{"compound": "tetragonal Ge₂InTb₂", "space_group": "P4/mbm, No. 127", "method": "linear response in r²SCAN", "electron-phonon interaction constant λ": 0.59}
{"compound": "monoclinic ordered Ge₀.₅Si₀.₅As", "space_group": "Pm, No. 6", "method": "r²SCAN", "volume per atom [Å3/atom]": 44}
{"compound": "tetragonal Cu₂Te₄Ti", "space_group": "I4̄2m, No. 121", "method": "r²SCAN+rVV10", "formation enthalpy [eV per atom]": -0.3}
{"compound": "rhombohedral ordered HgTe₀.₈Se₀.₂", "space_group": "R3m, No. 160", "method": "r²SCAN+rVV10", "light transmittance τv of a layer of thickness 10 nm under daylight illumination [%]": 37, "localized surface plasmon resonance quality factor −ε1/ε2 at 633 nm": 0.00, "reflectance at 633 nm [%]": 40, "difference in reflectivity between polarization directions at a wavelength of 633 nm [points]": 1}